Calculated properties

the reaction SiCl3F* → SiCl2F* + Cl* on Si-terminated HfSi(210) (axes b < c < a)
functional: harmonic transition-state theory on optB88-vdW//rev-vdW-DF2
remark: the same calculation in rev-vdW-DF2 missed its lab check on barriers; the saddle is mainly another motion than the bond's breaking
log10 of the forward rate constant in s⁻¹ (200 °C): 10.3
log10 of the forward rate constant in s⁻¹ (300 °C): 10.7
log10 of the forward rate constant in s⁻¹ (400 °C): 10.9
log10 of the backward rate constant in s⁻¹ (300 °C, per site at unit coverages): -8.4
log10 of the reaction probability per collision from the gas (300 °C): -0.3